## NaYSe2 [#166]
DFT-HSE06 results
calculated band gap: 2.68 eV

## TlSbTeSe [Pm]
r2SCAN+rVV10 results
formation enthalpy: -0.30 eV/atom